Calculated properties

vdW-DF3-opt2 gives trigonal Al6P2AsSb3 (space group P3m1, trigonal) (biaxially strained by +1.5% in the (11-20) plane) an energy relative to the unstrained cell of 4.538 meV/atom and a mean in-plane stress, positive in tension of 1.909 GPa.
PET-MAD-S 1.6 (machine-learned potential) predicts that hexagonal YTlSSe (space group P-6m2, hexagonal) (-2.4% axial strain in the [0001] direction) has an energy relative to the unstrained cell of 3.002 meV/atom and a uniaxial stress, positive in tension of -1.439 GPa.
DFT-PBEsol predicts that tetragonal Fr4Na4Te3Se (space group I4mm, tetragonal) (+3% strain along the [110] axis, no transverse cell relaxation) has an energy relative to the unstrained cell of 3.111 meV/atom and a uniaxial stress, positive in tension of 0.839 GPa.
GFN1-xTB (tight binding) gives beta-Ga2O3 (space group C2/m, monoclinic) (biaxially strained by -1% in the (001) plane) an energy relative to the unstrained cell of 1.726 meV/atom and a mean in-plane stress, positive in tension of -2.547 GPa.